cubic Ba3Pd4Zn4 (I-43m) | r2SCAN+SOC | volume 23 Å³/atom
AgSbTe (C2/m) | DFT-LDA | volume 26 Å³/atom
tetragonal MgS3Zn2 (I-4m2) | MACE-MPA-0 (machine-learned potential) | volume 21 Å³/atom
HfSeTe (Cm) | rVV10 | volume 29 Å³/atom
rhombohedral InSc4Se8Tl3 (R-3m) | MACE-MPA-0 (machine-learned potential) | volume 26 Å³/atom
Ca2Mg3ZnIn (P-1) | PET-MAD-S 1.6 (machine-learned potential) | volume 26 Å³/atom
orthorhombic AgO2Rb (Pmmm) | r2SCAN meta-GGA | volume 17 Å³/atom
hexagonal AgGdSi (P-62m) | DFT (PBEsol) | volume 20 Å³/atom
orthorhombic ordered Zr0.5Ti1.5Ge (Fmm2) | DFT (PBEsol) | volume 17 Å³/atom
V4Al5 (I4/mmm) | PET-OMat-S (machine-learned potential) | volume 14 Å³/atom
tetragonal O6Rh2W (P4_2/mnm) | PET-OMat-S (machine-learned potential) | volume 11 Å³/atom
monoclinic Cd2Pb8S3Se6Te (Pm) | DFT (PBEsol) | volume 27 Å³/atom
orthorhombic C2PtV5 (Immm) | HSE06 hybrid DFT | volume 11 Å³/atom
monoclinic AlGaIn2Te4 (C2) | r2SCAN meta-GGA | volume 34 Å³/atom
tetragonal CoMgSn (P4/nmm) | HSE06 hybrid DFT (remark: doubtful) | volume 19 Å³/atom
LiMgLa2Rh2Si4 (C222) | r2SCAN meta-GGA | volume 18 Å³/atom